* Mg₂SiS₄ (I-42m): GGA-PBEsol volume per atom 23.0 Å^3/atom